Cl4Sn in P2/c / PBE+D3(BJ) (remark: without LO-TO splitting) / maximum zone-center phonon frequency (no LO-TO splitting): 351 cm-1
rocksalt HfN in Fm-3m / DFT-PBEsol (remark: without LO-TO splitting) / maximum zone-center phonon frequency (no LO-TO splitting): 510 cm-1